Computed values

- Cd3MgS4 (space group No. 215): r2SCANh formation enthalpy -1.05 eV atom⁻¹
- Pd3Co4 (space group No. 139): r²SCAN formation enthalpy 0.03 eV atom⁻¹
- magnesium zirconate (space group No. 161): HSE06 formation enthalpy -3.24 eV atom⁻¹
- InRh4As3 (space group No. 6): r²SCAN formation enthalpy -0.52 eV atom⁻¹
- PdDy2Ge (space group No. 11): r²SCAN formation enthalpy -0.99 eV atom⁻¹
- NiS3O9 (space group No. 9): r2SCAN+U formation enthalpy -1.33 eV atom⁻¹
- CoSrGe3 (space group No. 107): r²SCAN formation enthalpy -0.35 eV atom⁻¹
- Ca4H6O (space group P63mc): HSE06 formation enthalpy -0.97 eV atom⁻¹
- SrMnN2 (space group P21/c): r²SCAN formation enthalpy -0.81 eV atom⁻¹
- CoNb2P6O21 (space group No. 14): r2SCAN+U formation enthalpy -2.52 eV atom⁻¹
- chalcopyrite lithium indium diselenide: r2SCAN+rVV10 formation enthalpy -1.03 eV atom⁻¹
- ErZnAsO (space group P4/nmm): r²SCAN formation enthalpy -2.06 eV atom⁻¹